Simulation summary

rev-vdW-DF2 predicts that the band of the umbrella of CH3 bonded to N (2 modes per cell) at the reacting site after the step O-Hf(C5H5)(NMe2)2* → O-HfH(C5H5)(NMe2)* + MeN=CH2 (earlier: HfCp(NMe2)3 binds at O-H and loses NMe2 as HNMe2) on α-cristobalite SiO<sub>2</sub>(101) slab bearing 4.9 single silanols (≡Si-OH) per square nanometer of surface (in-plane cell area of 1.6 nm²) (remark: such values missed their lab check in r2SCAN+rVV10; the product may have lower forms) has an intensity-weighted mean harmonic frequency of 1414 1/cm. rev-vdW-DF2 gives the band of the umbrella of SiH3 bonded to Ge (one mode per cell) at the reacting site after the step SiH4(g) → SiH3* + H* (at two bonded surface atoms (bare Ge and bare Ge)) on Si(110) covered with hydrogen except at the reacting site (in-plane cell area of 1.3 nm²) (remark: the product may have lower forms) a wave number (harmonic) of 831 1/cm.